Relaxed structures from a DFT study of these cases:
- bulk polar (Pca21) ZrO2; stress-free
- bulk hcp Ru; stress-free
- a shorted capacitor of polar (Pca21) ZrO2 (111) between Ru(0001) electrodes; 6 cation planes thick, hcp Ru strained to fit the film, abrupt single-domain model

They can include metastable forms, forms that only their symmetry keeps from distorting, and reference structures, such as a clean host or a free molecule. Many lattices were held, and may come from another functional. Learned potentials proposed many of the starting structures, and made any amorphous part.

A periodic stack of film and electrode (47 O, 42 Ru and 24 Zr atoms), relaxed in r2SCAN+rVV10 with its third lattice vector free:
113
Lattice="-3.5037 6.2559 0 -7.3049 0 0 1.8639 1.8596 30.7422" pbc="T T T"
Zr -8.939 3.254 0.159
O -3.498 2.019 0.49
O -6.893 2.948 0.968
O -9.02 5.444 0.952
O -0.607 0.442 1.728
O -4.552 3.821 1.917
O -6.801 6.277 2.09
O -1.806 3.241 2.275
O -5.46 1.197 2.81
Zr -3.522 2.083 2.787
Zr -7.271 2.13 2.916
Zr -8.663 5.323 3.018
Zr -5.139 5.387 3.107
O -6.933 4.147 3.516
O -1.71 1.246 3.846
O -3.174 5.143 3.903
O -4.085 2.596 4.658
O -8.056 5.904 4.971
O -6.827 2.154 5.094
O -5.319 5.376 5.245
O -1.669 3.337 5.715
Zr -7.005 4.185 5.773
Zr -3.475 4.267 5.88
Zr -1.37 1.197 5.958
Zr -5.147 1.271 6.06
O -3.139 6.279 6.474
O -5.199 3.374 6.8
O -3.181 1.042 6.865
O -7.587 4.704 7.648
O -0.747 1.798 7.915
O -3.015 4.277 8.04
O -5.326 1.247 8.198
O -5.177 5.484 8.617
Zr -3.217 6.316 8.741
Zr -6.994 6.384 8.831
Zr -4.879 3.344 8.907
Zr -1.336 3.407 9.025
O -3.138 2.145 9.433
O -8.721 5.505 9.783
O -6.668 3.188 9.851
O -3.826 6.873 10.599
O -4.192 4.015 10.781
O -6.527 6.342 10.984
O -1.498 3.405 11.172
O -5.173 1.337 11.561
Zr -3.221 2.183 11.607
Zr -6.995 2.246 11.807
Zr -8.331 5.434 11.888
Zr -4.829 5.518 12.018
O -6.56 4.263 12.485
O -1.514 1.398 12.693
O -2.84 5.454 12.846
O -3.981 2.98 13.29
O -7.617 6.221 13.799
O -6.601 1.992 13.954
O -1.269 3.666 14.242
O -4.927 5.666 14.221
Zr -3.212 4.296 14.644
Zr -6.778 4.48 14.746
Zr -1.12 1.453 14.796
Zr -4.842 1.491 14.897
O -2.94 2.133 15.382
O -5.047 3.545 15.456
Ru -2.929 1.869 17.43
Ru -0.364 2.768 17.433
Ru -2.355 4.586 17.44
Ru -7.138 5.451 17.401
Ru -4.39 6.353 17.423
Ru -9.196 7.166 17.415
Ru -5.053 3.663 17.467
Ru 0.117 1.262 19.495
Ru -4.562 2.136 19.461
Ru -1.911 3.054 19.485
Ru -6.615 3.959 19.479
Ru -3.949 4.837 19.484
Ru -8.644 5.726 19.528
Ru -6.001 6.611 19.464
Ru -2.997 1.857 21.562
Ru -0.354 2.762 21.575
Ru -5.036 3.645 21.562
Ru -2.409 4.538 21.581
Ru -7.071 5.442 21.575
Ru -4.458 6.329 21.572
Ru -9.124 7.232 21.575
Ru -4.558 2.142 23.702
Ru -1.906 3.041 23.694
Ru -6.61 3.94 23.704
Ru -3.971 4.83 23.691
Ru -1.332 5.735 23.717
Ru -6.019 6.606 23.708
Ru -3.365 7.517 23.721
Ru -2.971 1.865 25.779
Ru -0.365 2.742 25.84
Ru -5.047 3.647 25.778
Ru -2.407 4.54 25.777
Ru -7.1 5.417 25.831
Ru -4.427 6.319 25.805
Ru -1.819 7.225 25.863
Ru -4.442 2.243 27.81
Ru -1.915 3.022 27.802
Ru -6.581 3.877 27.838
Ru -3.936 4.832 27.766
Ru -5.98 6.591 27.775
Ru -1.382 5.717 27.888
Ru -3.449 7.475 27.924
O -5.954 6.37 29.739
O -3.726 2.936 29.893
O 0.842 3.506 29.868
O -1.401 6.081 29.986
O -3.589 7.239 30.28
Zr -8.933 8.094 30.623
Zr -3.299 5.07 30.652
Zr -5.46 8.11 30.714

A periodic stack of film and electrode (47 O, 42 Ru and 24 Zr atoms), relaxed in r2SCAN+rVV10 with its third lattice vector free:
113
Lattice="-3.5037 6.2559 0 -7.3049 0 0 1.3852 2.0067 30.8545" pbc="T T T"
Zr -8.99 3.24 0.129
O -3.567 2.011 0.486
O -9.064 5.441 0.931
O -6.941 2.932 0.957
O -0.646 0.426 1.718
O -4.611 3.801 1.925
O -6.849 6.273 2.079
O -1.857 3.234 2.252
Zr -3.572 2.074 2.745
O -5.508 1.182 2.827
Zr -7.31 2.125 2.878
Zr -8.704 5.314 2.975
Zr -5.185 5.379 3.066
O -6.991 4.14 3.509
O -1.742 1.251 3.834
O -3.212 5.122 3.893
O -4.11 2.572 4.657
O -8.112 5.88 4.975
O -6.864 2.156 5.099
O -5.363 5.37 5.218
Zr -7.041 4.184 5.747
O -1.708 3.322 5.754
Zr -3.509 4.263 5.829
Zr -1.406 1.185 5.919
Zr -5.174 1.264 6.028
O -3.189 6.272 6.467
O -5.217 3.381 6.795
O -3.206 1.012 6.866
O -7.616 4.697 7.647
O -0.809 1.761 7.934
O -3.052 4.283 8.055
O -5.355 1.246 8.18
O -5.206 5.448 8.674
Zr -3.236 6.319 8.713
Zr -7.001 6.381 8.82
Zr -4.873 3.33 8.88
Zr -1.382 3.408 8.969
O -3.185 2.131 9.446
O -6.704 3.133 9.794
O -8.704 5.526 9.801
O -3.811 6.795 10.6
O -4.279 3.921 10.859
O -1.546 3.384 11.115
O -6.521 6.366 11.054
Zr -7.003 2.282 11.644
O -5.221 1.335 11.736
Zr -3.214 2.18 11.661
Zr -8.339 5.412 11.907
Zr -4.825 5.493 12.051
O -6.606 4.168 12.51
O -1.342 1.428 12.743
O -2.817 5.316 12.872
O -3.869 2.87 13.425
O -7.566 6.26 13.751
O -4.974 5.61 14.193
O -1.157 3.557 14.462
Zr -3.251 4.343 14.79
Zr -1.246 1.397 14.892
Zr -4.745 1.499 14.926
Zr -6.849 4.677 14.94
O -2.836 7.17 15.151
O -5.26 3.487 15.432
O -2.981 2.267 15.614
Ru -7.605 5.616 17.44
Ru -5.488 3.775 17.508
Ru -4.954 6.44 17.543
Ru -9.732 7.285 17.473
Ru -3.403 2 17.599
Ru -0.897 2.935 17.554
Ru -2.879 4.691 17.568
Ru -5.086 2.269 19.547
Ru -0.397 1.391 19.564
Ru -2.409 3.198 19.618
Ru -7.103 4.097 19.551
Ru -4.464 4.965 19.6
Ru -1.844 5.868 19.578
Ru -6.508 6.734 19.587
Ru -3.516 1.996 21.662
Ru -0.851 2.895 21.671
Ru -5.549 3.778 21.659
Ru -2.907 4.693 21.678
Ru -7.593 5.574 21.661
Ru -4.958 6.472 21.676
Ru -9.636 7.369 21.664
Ru -5.069 2.282 23.8
Ru -2.414 3.182 23.785
Ru -7.12 4.083 23.801
Ru -4.483 4.964 23.785
Ru -1.836 5.877 23.81
Ru -6.53 6.743 23.798
Ru -3.873 7.657 23.819
Ru -3.482 2.009 25.87
Ru -0.878 2.882 25.93
Ru -5.557 3.789 25.874
Ru -2.915 4.68 25.868
Ru -7.614 5.556 25.928
Ru -4.937 6.459 25.896
Ru -2.329 7.364 25.958
Ru -4.954 2.39 27.914
Ru -2.417 3.155 27.897
Ru -7.103 4.012 27.936
Ru -4.446 4.973 27.862
Ru -6.493 6.73 27.869
Ru -1.896 5.852 27.982
Ru -3.967 7.616 28.014
O -6.479 6.494 29.837
O -4.285 3.071 30.001
O 0.297 3.631 29.976
O -1.937 6.208 30.087
O -4.122 7.368 30.389
Zr -3.839 5.198 30.704
Zr -2.16 8.22 30.704
Zr -5.99 8.255 30.763
